Computed values

[r²SCANh] Ba3Sm2O6 [R-3c] (remark: 4f levels left out): computed electronic band gap = 4.58 eV
[DFT (r2SCAN)] Fe2CoSi [P4/nmm]: computed electronic band gap = 0.00 eV